1. Ru(Me-amd)2(CO)₂/HCOOH thermal ALD process for Ru on Ru(101̄1), doses: 10 Pa for 2 s then 100 Pa for 10 s, with 5 s purges, Me-amd: N,N'-dimethylacetamidinate: a mean-field microkinetic model on rev-vdW-DF2 (worse than guessing on published processes) (remark: this model missed its lab check; the precursor already loosens a ligand as it lands; the model has no sink for the precursor's carbon, so any that stays limits growth; self-limited growth, with solid C favoured) net Ru deposition per ALD cycle at 300 °C 3.5 atoms/nm²